Simulation summary

compound & space group & case & functional & remark & max. power factor/τ (T = 300 K) [×10¹⁰ W/(m K² s)] & max. power factor/τ (T = 600 K) [×10¹⁰ W/(m K² s)] & max. power factor/τ (T = 900 K) [×10¹⁰ W/(m K² s)] \\
\hline
CaCdGe & P-62m & holes & r2SCAN+SOC & The undoped crystal's own electrons and holes change the coefficient by 10 μV/K or more up to 10²⁰ per cm³ at 300 K, up to 10²⁰ at 600 K and up to 10²⁰ at 900 K, and the second set's often at heavier doping and lower temperature too. Those values, of which some even have their sign reversed, hang on the overlap, and on giving electrons and holes the same relaxation time. r2SCAN can close a real gap. HSE06 gives these bands no gap & 2.2 & 8.3 & 18 \\
strontium tantalum nitride Sr2TaN3 & C2/c & holes & HSE06+SOC & - & 13 & 20 & 22 \\
lanthanum yttrium oxide LaY15O24 & C2 & electrons & r2SCAN+SOC & - & 3.0 & 7.7 & 11 \\
Rb2PdI2Br4 & I4/mmm & electrons & HSE06+SOC & - & 12 & 38 & 64 \\
Sr2Cu2O5 & Pbam & electrons & HSE06+SOC & - & 9.5 & 27 & 45 \\
lanthanum gallium nitride La2GaN3 & C2/c & holes & HSE06+SOC & - & 11 & 25 & 31 \\
gold cadmium antimonide AuCdSb & F-43m & holes & HSE06+SOC & - & 0.51 & 1.9 & 3.6 \\
Ag2MgSiSe4 & I-42m & holes & HSE06+SOC & - & 15 & 34 & 46 \\
Cd5TeS4 & R3m & electrons & HSE06+SOC & - & 1.5 & 4.2 & 7.3 \\
RbSb4F13 & I4/m & holes & HSE06+SOC & The holes are so heavy that they may hop rather than move in bands, which the calculation assumes & 7.3 & 11 & 12 \\
Ca3(BO3)As & P63/mmc & electrons & r2SCAN+SOC & - & 17 & 47 & 66 \\
strontium niobium vanadium oxide SrNbVO6 & P3 & electrons & r2SCAN+SOC & The electrons are so heavy that they may hop rather than move in bands, which the calculation assumes & 11 & 9.1 & 7.4 \\
magnesium molybdenum nitride Mg3MoN4 & Pmn21 & electrons & HSE06+SOC & - & 19 & 28 & 28 \\
strontium tantalum oxide SrTa2O6 & P4/mmm & holes & HSE06+SOC & - & 25 & 51 & 69 \\
InAlAs2 & R3m & electrons & r2SCAN+SOC & - & 5.8 & 22 & 49 \\
ZnGa2Te3S & P1 & holes & HSE06+SOC & - & 9.7 & 30 & 48 \\